a-ZrSiO<sub>4</sub>, reaction Zr-O + H2O → Zr-OH + H-O of one molecule with one Zr-O bond, at one 2.23 Å bond picked as typical, with the attacked Zr bonded to 7 O, and the leaving O to 4 Zr at angles of 97°, 109° and 140° to the bond, at the transition state by r2SCAN+rVV10 (remark: a learned potential made the glass; other bonds change too; the attacked bond doesn't fully break) => separation between the Zr under attack and the departing O 2.28 angstrom, Zr–O distance (attacked atom to the molecule's O) 2.83 angstrom, r(O_mol···H_transferred) 1.26 angstrom, d(O_leaving–H_transferred) 1.12 angstrom
a-ZrO<sub>2</sub>, reaction Zr-O + H2O → Zr-OH + H-O of one molecule with one Zr-O bond, after reaction at a single typical 2.05 Å bond, target Zr originally 7-fold coordinated by O, leaving O 3-fold by Zr at 98° and 140° to the bond by r2SCAN+rVV10 (remark: a learned potential made the glass; other bonds change too; the attacked bond doesn't fully break) => separation between the Zr under attack and the departing O 2.19 angstrom, Zr–O distance (attacked atom to the molecule's O) 2.25 angstrom, r(O_mol···H_transferred) 3.43 angstrom, d(O_leaving–H_transferred) 1.02 angstrom